Q: What does r²SCAN with HSE06 band edges give for TiNi2Ga on GaN(000-1) (remark: this method failed its lab check)?
A: The electron barrier height is 1.13 eV and the hole barrier height is 2.02 eV.

Q: What does r²SCAN with HSE06 band edges give for Pb in contact with AlN(000-1) (remark: this method failed its lab check)?
A: The electron barrier height is 3.66 eV and the hole barrier height is 1.94 eV.

Task: estimate the r²SCAN with HSE06 band edges result for HfMo2 in contact with Si(001) (remark: this method failed its lab check).
Answer: electron barrier height 0.24 eV and hole barrier height 0.88 eV

Q: What does r²SCAN with HSE06 band edges give for ErGa3 in contact with 4H-SiC(0001) (remark: this method failed its lab check; 4f levels left out)?
A: The electron barrier height is 1.31 eV and the hole barrier height is 1.82 eV.

Task: estimate the r²SCAN+rVV10 with HSE06 band edges result for the Sn(100)/BaO-terminated BaZrO3(001) interface.
Answer: electron barrier height 1.33 eV

Q: What does r²SCAN+rVV10 with HSE06 band edges give for the VTe2/1L α-In2Se3 (tetrahedral In down) junction (remark: this method failed a lab check: a barrier's change between two contacts, against spectra)?
A: The electron barrier height is 0.865 eV and the hole barrier height is 0.673 eV.

Task: estimate the r²SCAN with HSE06 band edges result for ZrGa2 in contact with AlGaSb2(110) (remark: this method failed its lab check).
Answer: electron barrier height 0.44 eV and hole barrier height 0.41 eV

Q: What does r²SCAN with HSE06 band edges give for ErBi on InGaP2(110) (remark: this method failed its lab check; 4f levels left out)?
A: The electron barrier height is 0.59 eV and the hole barrier height is 1.14 eV.

Q: What does r²SCAN with HSE06 band edges give for Sb in contact with H-terminated diamond(111) (remark: this method failed its lab check)?
A: The electron barrier height is 4.82 eV and the hole barrier height is 0.48 eV.

Task: estimate the r²SCAN with HSE06 band edges result for ScSi in contact with Si(001), with Cl segregated at the interface (remark: this method failed its lab check).
Answer: electron barrier height 0.35 eV and hole barrier height 0.77 eV

Task: estimate the r²SCAN+rVV10 with HSE06 band edges result for tetragonal Mg2NF(101) contacted by orthorhombic Ta3S2(010) (remark: this method failed a lab check: a barrier's change between two metals on one substrate).
Answer: electron barrier height 2.98 eV and hole barrier height 0.69 eV

Task: estimate the r²SCAN with HSE06 band edges result for VPd3 in contact with CdSe(0001) (remark: this method failed its lab check).
Answer: electron barrier height -0.19 eV and hole barrier height 1.60 eV